r2SCAN ΔSCF on r2SCAN+rVV10 geometries predicts that a C atom (bonded to 3 H and C; C-C 1.48 Å) of intact adsorbed acetylacetone (enol) on hydroxylated anatase TiO2(001), with 4.7 terminal OH per nm² (coverage 0.78 per nm²) (remark: the real surface's full reconstruction is left out) has a C 1s BE (vs. E_vac of the adsorbate-free surface, one-point calibration to experiment) of 291.18 eV.
HSE06 on r2SCAN geometries gives a Ga atom (bonded to 5 O and 1 H; to 5 O without the defect; 1.73 Å from the defect) at interstitial H (charge -1; as H on metal; nearest metals Ga at 1.5 Å, Ga at 1.7 Å, Ga at 2.9 Å, In at 3.0 Å and In at 3.3 Å) in amorphous In-Ga oxide (In:Ga = 1:1) (remark: such values missed their lab check; a learned potential made the glass; usually not the lowest form at this charge) a nuclear quadrupole coupling constant C_Q of ⁷¹Ga of -9.7 MHz.
r2SCAN+rVV10 predicts that one triplet O2 molecule in amorphous Ta3N5 (at one cell's lowest site, centred 2.32 Å from the nearest atom of the undisturbed glass, closest contact O to Ta 2.23 Å, at rest) (remark: a learned potential made the glass; bonds of the glass change; the search can miss sites where the gas takes an electron or reacts; for the intact gas, which may also react with the glass; the gas is partly an ion, which semilocal DFT favours; some of the gas's spin passes to the glass) has a net Bader charge on the molecule of -0.85 e, a fraction of the free-molecule spin retained on the molecule of 0.41, a bond length of the molecule of 1.343 Å, a greatest distance moved by any atom of the glass of 0.65 Å and a strain energy stored in the glass of 1.61 eV.
DFT (r2SCAN) gives an O atom (bonded to 2 In and 2 Ga; to 1 In and 2 Ga without the defect; 3.80 Å from the defect) at interstitial H (charge -1; as a hydroxyl; nearest metals Ga at 2.5 Å, Ga at 2.6 Å, In at 2.6 Å, Ga at 2.8 Å and In at 2.8 Å) in a-InGaO (In:Ga = 1:2) (remark: such values missed their lab check; a learned potential made the glass; metals trap two of the electrons, and in HSE06 such forms are almost never as stable as charge +1; includes a lasting rearrangement of the glass) an oxygen-17 quadrupolar coupling C_Q of -2.69 MHz and an EFG asymmetry parameter η of 0.65.
r2SCAN ΔSCF on r2SCAN+rVV10 geometries gives an Al atom (bonded to C and 2 Cl, and to 3 O of the surface) of intact adsorbed AlMeCl2 on clean (0001) face of Al2O3 in the alpha phase (θ = 0.73 nm⁻²) (remark: its lab check passed, but had no case like this; its calibration, in a metal, may not carry over) an Al 2p3/2 BE (vs. E_vac of the adsorbate-free surface, one-point calibration to experiment) of 80.34 eV.
r2SCAN+rVV10 gives the reaction Si-Si + HCl → Si-Cl + H-Si of one molecule with one Si-Si bond in silicon-rich amorphous SiN:H network in which H makes up 13% of the atoms (Si52N56H16 cell) (Si–Si scission at a site chosen as representative, 2.41 Å bond, target Si bound to 1 H, 2 N and 1 Si, leaving-group Si to 3 N and 1 Si at 107°, 110° and 111° to the cleaved bond) (remark: the glass is a bond-switching model) a ZPE correction to the energy of the reactant complex (relative to the isolated molecule and pristine glass) of 0.06 eV and a ZPE correction to the reaction energy (from the gas-phase molecule and pristine glass) of 0.12 eV.
r2SCAN with a full core hole predicts that an O atom (neighbours Ga at 1.93 Å (which has 4 O), Zn at 1.97 Å (4 O), Ga at 2.01 Å (5 O), Zn at 2.19 Å (5 O)) in a-In–Ga–Zn–O with cation ratio In:Ga:Zn = 2:1:3 (defect-free, melt-quenched sample 2, broadened by 1 eV, energy scale aligned to the experimental peak of ZnO) (remark: not checked against measurements; a learned potential made the glass) has an O K-edge XANES peak height (absolute cross section, peak 1 of 2) of 1.77 Mb and a σ_abs at O K-edge peak 2 of 2 of 0.70 Mb.
HSE06+D3(BJ)//r2SCAN+rVV10 predicts that Mg_2 on ML 1T-SnS2 (lowest-energy motif found, surface reactions not excluded) (remark: the same calculation in r2SCAN+rVV10 missed its lab check; it reacts with the surface, and a lower structure may well be missing) has an energy released per atom when isolated adatoms aggregate into the cluster (positive if exothermic) of 0.20 eV and an Eb = (E_slab + n E_atom − E_cluster/slab)/n of 2.57 eV.
DD-r2SCAN predicts that a nitrogen substitutional on oxygen (N(O)) in rhombohedral lanthanum aluminate in R-3c (spin magnetic moments of 1 and 2 μB in charge states +2 and +1, respectively, metastable in charge state +1) (remark: one charge is never the lowest (negative U)) has a (+2/+1) double donor level above the valence band of 5.13 eV and a (+2/+1) double donor level below the conduction band of 1.12 eV.
DFT (r2SCAN) gives GaAlAs2 (P-4m2) containing 1.4×10²¹ Cd atoms/cm³ in place of 12.5% of the Ga atoms (ordered alloy, periodically repeated neutral dopants, lattice constants fixed at the undoped r2SCAN values, no SOC) (remark: the same calculation in HSE06 missed its lab check) a rigid-band blue shift of the absorption edge of the undoped host at the same hole density of 0.392 eV, an optical m* (undoped host, RBA, same hole density p) of 0.510 m0 and an unscreened plasmon energy of the undoped host at matched hole density in the rigid-band approximation (RBA) of 1.92 eV.
LDA on r2SCAN+rVV10 geometries predicts that a free-standing (10-10) film of 6 cation layers cut from wurtzite (P63mc) ZnO (2×1 cell, bare, doped with 1 Ca for Zn per 34 Å² cell, dopants in the second cation layer) (remark: not checked against measurements) has a solution energy (taking up rock-salt CaO and giving off wurtzite ZnO) of 0.487 eV per Ca and a dopant-induced shift in the vacuum-level step ΔE_vac (dopant side minus far side) of 0.20 eV.
DFT (r2SCAN) predicts that near-interface oxygen vacancy in a-La2O3/a-SiO2 (2.4 Å into the amorphous La2O3 from interface 1, total charge 0, reaction: the O vacancy + H2 → 2 H on its cations) (remark: one path at one site in one model; the start was held apart, and is no minimum; a lower spin state wasn't relaxed; not checked against measurements) has a relative energy of the initial state (zero: separated neutral site and H2 gas molecule) of 0.14 eV.
DD-r2SCAN predicts that Zn on B's site in BN in F-43m (net spin 1 μB at charge 0 and 0 μB at charge -1) (remark: such values missed their lab check) has an emission bandwidth at 0 K for electron capture by a center of charge 0 of 0.56 eV and an emission bandwidth at 0 K for hole capture by a center of charge -1 of 0.48 eV.
transition-state theory on PBE0-D3(BJ) on r2SCAN+rVV10 geometries predicts that one Ar atom in WO3 (amorphous) (remark: not checked against measurements; a learned potential made the glass; its cells are open ones, with large voids; may hold only below about 10^5 Pa; uncertain by an order of magnitude or more; a real film may be far more permeable; in some cells one of the path's saddles is unconfirmed, so the barrier may be too low, or a lower path may be missing, or the top is approximate, as no saddle converged) has a base-10 logarithm of the dilute-gas permeability P in mol/(m s Pa) at 25 °C, median across 3 cells of -12.0.
HISS gives an O vacancy near the interface of Al2O3/SiO2 on the (001) surface of Si (0.9 Å into the amorphous SiO2 from interface 4, the lower (001) face of Si against SiO2, at a site bonded to 2 Si, Fermi level at the VBM of Si, against O2 molecules) (remark: one site in one model; not checked against measurements) a defect formation energy in charge state 0 of 5.57 eV.
HSE06 at r2SCAN's lattice gives the complex formed by a missing tellurium atom and a phosphorus substitutional on tellurium (V(Te)–P(Te)) in zinc telluride (charge +1, Cs symmetry, local vibrational mode: the 2nd highest of 4) an ω_harm (64-site cell, 1 k-point) of 356 1/cm.
DD-PBE0 on HSE06 geometries predicts that the complex formed by an oxygen substitutional on carbon and a gallium substitutional on silicon (O(C)–Ga(Si)) in 4H-silicon carbide in P63mc (4H polytype, charge 0, spin 1/2, on the hexagonal site of Si and the quasi-cubic site of C, about C1 symmetry, nucleus: C with 4 Si at 1.88 to 1.89 Å, 4.6 Å from the atom with the most spin) has a carbon-13 contact hyperfine coupling of 29.2 MHz, an anisotropic ¹³C HFC A_aniso (A∥ = A_iso + 2A_aniso) of 1.09 MHz and a net spin within the atom's Voronoi cell of 0.014 electrons.
DFT (r2SCAN) gives Co substituting for Al at the coincidence interface of Al3Sc(111) with Ru(0001) (most stable site, one solute atom per 0.87 nm², matched at 3:13 surface cells, rotated by 16.1°, Ru strained by 2.7% and 2.7%) (remark: an idealized interface, with no sites tried inside the Ru) a shortest Co-Al distance from the solute of 2.73 Å, a shortest Co-Sc distance from the solute of 2.80 Å, a net atomic charge of the Co solute (Bader) of -0.98 e, an atomic magnetic moment of the Co solute, Hirshfeld partitioning of 1.61 μ_B and a V_Vor(Co solute) of 16.2 Å^3.
r2SCAN+rVV10 gives a gain peak (mostly the antisymmetric deformation of CH3 bonded to Si) in the infrared difference spectrum (after less before, reacting groups only, field normal to the surface, 20 cm-1 line width) of the step SiMe3(NMe2) → SiMe3* + NMe2* on bare GaN(10-10) (1.0 nm² cell) (remark: not checked against measurements; the product may have lower forms) an increase in infrared intensity per cell (equivalent single line of the same height) of 6.1 km/mol.
rev-vdW-DF2 gives Fe_2 on fully CH3-terminated Si(111) (one CH3 on each top Si atom) (minimum-energy configuration found, non-reacted with the surface) (remark: the same calculation in r2SCAN+rVV10 missed its lab check; may include a change of the surface itself; an atom lies within the surface; the lowest form lies wholly beneath the top layer; the flat form isn't level) an energy released per atom when isolated adatoms aggregate into the cluster (positive if exothermic) of 0.11 eV and an E_(N−1) + E1 − EN (adsorbed clusters and isolated adatom) of 0.22 eV.
PBEsol on HSE06 geometries predicts that the complex formed by a nitrogen substitutional on oxygen and a gallium substitutional on zirconium (N(O)–Ga(Zr)) in monoclinic zirconia (charge -1, spin 1/2, on the O site with 3 Zr at a mean 2.09 Å, about C1 symmetry, nucleus: O with 3 Zr at 2.05 to 2.17 Å, 2.8 Å from the atom with the most spin) (remark: this charge is never the stable one) has an isotropic part of the ¹⁷O hyperfine tensor of -10.2 MHz, an axial component of the ¹⁷O hyperfine tensor, (A∥ − A_iso)/2 of -7.18 MHz, an oxygen-17 quadrupole coupling constant (QCC) of 0.67 MHz and a net spin within the atom's Voronoi cell of 0.046 electrons.
PBEsol ΔSCF on r2SCAN+rVV10 geometries predicts that a Cl atom (bonded to Al; accepting 2 H bonds from O) of intact adsorbed AlMe2Cl on amorphous Si2N2O with 1.7 NH2, 3.4 OH and 3.4 NH per nm² (coverage 0.85 per nm²) (remark: not checked against measurements; one small patch, and a learned potential made the glass; the surface is metastable, as it has a lower form) has a ΔBE Cl 2p3/2 vs. gaseous AlMe2Cl reference (Cl bonded to Al) of -1.41 eV.
binary-encounter-Bethe (BEB) theory on G0W0 levels//ωB97X-D3(BJ) gives gaseous SiMe3(NH2) (name: aminotrimethylsilane) (remark: not checked against measurements) a position of the maximum in the electron ionisation cross-section of 70 eV.
r2SCAN+rVV10 with HSE06 band edges predicts that an indium substitutional on antimony (In(Sb)) in BiSbTe3 in P2/m (atomically ordered alloy, growth limit most favourable to defect formation, indium and antimony chemical potentials of -1.02 and -0.31 eV, respectively, measured from the elements) (remark: an unsure finite-size correction; not checked against measurements) has a formation energy (charge 0, Fermi level at VBM) of 0.17 eV and a formation energy for EF in the middle of the band gap of 0.17 eV.
r2SCAN on HSE06 geometries predicts that Al on Mg's site next to a vacancy of Mg in MgO in Fm-3m (charge 0, spin 1/2, about Cs symmetry, nucleus: O with 6 Mg at 2.08 to 2.14 Å, 2.94 Å from the atom with the most spin, mean of 2 alike) (remark: HSE06, which gave the structure, may spread the hole too far; its structure isn't quite that of the measured centre; in a test radical the isotropic part was over 25% off the all-electron value) has an isotropic part of the ¹⁷O hyperfine tensor of -3.20 MHz and an axial component of the ¹⁷O hyperfine tensor, (A∥ − A_iso)/2 of -5.18 MHz.
B3LYP-D4/C-PCM predicts that the third transition state of the wet etch of Si by aqueous OH⁻, for cleavage of the Si-Si bond of the cluster SiH2(SiH3)-SiH3 (no further explicit waters, etchant at 1 mol/L, associative path; at this point: H transfer) has a Si–Si(leaving group) distance of 4.022 Å and an abs(ν_imag) of 1180 1/cm.
DFT (r2SCAN) predicts that interstitial H in amorphous InGaZnO4 (cooled at 270 K/ps) (168-atom sample no. 7, Fermi level at the conduction band minimum, against ½H2) (remark: a learned potential made the glass; the activation energy is too high, to judge by measurements) has a ΔEf(min) + ΔEm(long-range) for charge state +1 of 0.09 eV.
HSE06-D3(BJ)//r2SCAN+rVV10 gives the reaction Ga(CH3)2* → GaCH3* + CH3* (decomposition of an adsorbed fragment; the group's CH3 moves to a surface Ga atom that is bonded to its site, and its Ga atom bonds to a surface Ga atom that is bonded to its site) at two bonded surface atoms (Ga-CH3 and P-Ga(CH3)2) on otherwise adsorbate-free GaP(110) (lateral cell size 1.25 nm²) (remark: r2SCAN+rVV10 missed its lab check on barriers) an activation energy Ea of 0.57 eV and an activation energy of the backward reaction of 0.41 eV.
rev-vdW-DF2 gives the band of the skeletal bend at C bonded to three C and Pt (the higher in wavenumber of 2 such; 2 modes per cell) at the reacting site after the step Pt(MeCp)Me3 → C9H15Pt* + H* (Pt(MeCp)Me3 dissociates at a C-H bond of the ring's methyl) on O/Ir(111) at θ = 1/4 ML, fcc hollow sites, (2×2) (A_cell = 1.0 nm²) (remark: such values missed their lab check in r2SCAN+rVV10; the product may have lower forms) an intensity-weighted centroid of the harmonic frequencies of 629 1/cm.
optB88-vdW//rev-vdW-DF2 predicts that Ru(CO)(ads) on O-precovered Ru(10-15) with an O areal density of 11.8 × 10^14 cm⁻² (lateral cell area: 1.35 nm²) (remark: the same calculation in rev-vdW-DF2 missed its lab check on clean surfaces; the layer rearranges into a higher form than its reference, and a lower one may exist; the search may have missed a lower arrangement of the layer) has a formation energy w.r.t. Ru(s) + CH4(g) + H2O(g) + H2(g) of 1.36 eV and a change in adsorbate binding energy from the clean surface (positive = weakened, negative = strengthened) of 0.36 eV.
hybrid DFT (HSE06) predicts that an O vacancy with added H near the interface of amorphous Al2O3 on amorphous InGa3Zn2O8 (5.2 Å into the amorphous Al2O3 from interface 1) (remark: one site in one model; a lower structure may be missing; the passivant doesn't stay bonded at the defect; its depth differs with its charge; not checked against measurements) has a dissociation energy for release of a free H atom, defect charge q = +2 in both initial and final states of 1.40 eV.
r2SCAN ΔSCF on r2SCAN+rVV10 geometries predicts that a Cl atom (in Cl3Ti; bonded to Ti) of reacted TiCl4 (split into Cl3Ti (on Ge and Si) and Cl (on Si)) on uncovered (100) face of Si0.5Ge0.5, reconstructed into asymmetric dimers with primitive (2×2) periodicity (θ = 0.82 nm⁻²) (remark: not checked against measurements; one random arrangement of the alloy; other products may be lower; less sure, as electrons probably drifted into a level that the hole pulls down) has a ΔBE(Cl 2p3/2) vs. Cl bonded to Ti in TiCl4(g) of -2.51 eV and a final-state contribution to the Cl 2p3/2 core-level shift relative to Cl bonded to Ti in gas-phase TiCl4 of -2.01 eV.